Calculated properties

Q: What does r²SCAN+rVV10 give for a (0001)-oriented Gd₂I₂Sn surface (R3̄m)?
A: The ionization potential is 4.37 eV.

Q: What does r²SCAN give for the (130) surface of Zr3AlO (Cmcm)?
A: The vacuum work function is 3.78 eV.

Q: What does r²SCAN's bands fitted to HSE06's (with spin-orbit coupling) give for CaO₄Sc₂ (Pnma)?
A: The band-gap energy of the bands employed, from HSE06 with spin-orbit coupling (SOC) is 5.22 eV.

Q: What does r²SCAN give for Ca₄Sb₂Te (I4̄2d)?
A: The κL along a at 300 K (BTE, r2SCAN) is 1.47 W/(m·K), the component of the lattice thermal conductivity tensor along b at 300 K (DFT-r2SCAN, BTE) is 1.47 W/(m·K), the c-axis lattice thermal conductivity at 300 K from the Boltzmann transport equation with r2SCAN is 1.68 W/(m·K), the r2SCAN BTE mean free path Λ50 at 50% thermal conductivity accumulation at 300 K is 19.1 nm, the lattice contribution to the thermal conductivity at 300 K (directional average, single isotope per element, r2SCAN + BTE) is 1.55 W/(m·K) and the four-phonon scattering fraction for heat-carrying modes at 300 K from the Boltzmann transport equation with r2SCAN is 5.9 %.

Task: estimate the r²SCAN result for C₂NiTh₂ (I4/mmm).
Answer: ρ_calc 10.39 g/cm³, cohesion energy 6.80 eV per atom and DOS(EF) 0.26 per eV per atom

Q: What does HSE give for C₃Lu₂N₆ (R3̄c)?
A: The calculated energy gap is 5.43 eV.

Task: estimate the r²SCAN result for AlSnV₆ (P4/mmm).
Answer: modulus of elasticity in shear 68 GPa and elastic modulus 174 GPa

Task: estimate the HSE result for BCNa (P6₃/mmc).
Answer: calculated smallest direct gap 1.83 eV, ρ_calc 2.69 g/cm³ and energy relative to competing phases 69 meV/atom

Task: estimate the r²SCAN result for Ge₂LaNi (Cmcm).
Answer: volume 19.3 A^3/atom

Q: What does Meep, on r²SCAN+rVV10 with the gap of HSE06 give for Sc₂Te₃ (C2/m)?
A: The wire-grid polarisation extinction ratio for 193 nm light is 21.6 dB and the TM transmittance of the wire-grid polarizer at 193 nm is 27 %.

Task: estimate the r²SCAN result for HS₂Tb (P2₁/m).
Answer: formation energy from the elements -1.58 eV per atom

Task: estimate the GGA-PBEsol result for AsCuSe (Pmn2₁).
Answer: ρph(300 K) along the most conductive axis 26.11 μΩ cm, ρ_max/ρ_min over crystal directions 1.74, phonon-limited electrical resistivity at 77 K from the Ziman formula 5.85 μΩ cm, phonon-limited (1/ρ)(dρ/dT) at T = 300 K 0.352 % per K, Drude relaxation time at 300 K 10.2 fs and plasma frequency (PBEsol) 3.89 eV